First-principles data

Compound  Symmetry  Case  Method  Result
Sc2InAlO6  No. 146  -  r²SCAN+D3(BJ)-ATM  calculated largest gap near EF 4.579 eV; calculated electronic gap between occupied and empty levels 4.579 eV
MnBi2Se2Te2  No. 166  2D slab, thickness of 2 layers  PBE+D3(BJ)  mean NN distance 2.897 Å; thickness excluding van der Waals radii 23.45 Å; avg. interlayer spacing 13.14 Å